Computed values

optB86b-vdW on r2SCAN geometries gives chromium at the tantalum position in N1 Ta1 (#187) a μ(Cr) of 1.06 μB.